Calculated properties

r²SCAN run on tetragonal Ce₂Fe₂O₃S₂ [I4/mmm] finished: volumetric mass density = 6.05 g/cm3